Computed values

According to HSE06 hybrid DFT, Pt at the Al position (Pt_Al) in 2H-aluminum nitride (charge -2, spin 1/2, about C1 symmetry, nucleus: N with 3 Al at 1.80 to 1.84 Å and 1 Pt at 2.06 Å, 2.06 Å from the atom with the most spin) has a ¹⁴N isotropic hyperfine coupling constant of 0.09 MHz, a ¹⁴N anisotropic hyperfine constant b (A∥ = a + 2b) of 4.41 MHz, a ¹⁴N nuclear quadrupole coupling constant of 1.70 MHz, an asymmetry of the EFG tensor of 0.68, a site spin magnetisation (Voronoi-cell integration) of 0.067 electrons and a PAW-sphere s spin population of the atom of 0.001 electrons.
At the HSE06 hybrid DFT level, Li on Ga's site next to S on N's site in wurtzite GaN (P63mc) (charge 0, spin 1/2, about Cs symmetry, nucleus: N with 3 Ga at 1.94 to 1.97 Å and 1 Li at 2.23 Å, with the most spin) shows a ¹⁴N isotropic hyperfine coupling constant of 28.3 MHz, a ¹⁴N anisotropic hyperfine constant b (A∥ = a + 2b) of 36.6 MHz, a ¹⁴N nuclear quadrupole coupling constant of 4.36 MHz, an asymmetry of the EFG tensor of 0.05, a site spin magnetisation (Voronoi-cell integration) of 0.784 electrons and a PAW-sphere s spin population of the atom of 0.020 electrons.
According to PBEsol on HSE06 geometries, a vacancy–Si defect pair (V_B–Si_B) in h-boron nitride (#194) (at the measured lattice, charge -3, spin 1/2, about C1 symmetry, nucleus: N with 2 B at 1.44 to 1.57 Å and 1 Si at 1.69 Å, part of the defect, 1.69 Å from the atom with the most spin) has a ¹⁴N isotropic hyperfine coupling constant of 22.8 MHz, a ¹⁴N anisotropic hyperfine constant b (A∥ = a + 2b) of 4.22 MHz, a ¹⁴N nuclear quadrupole coupling constant of -3.06 MHz and a site spin magnetisation (Voronoi-cell integration) of 0.077 electrons.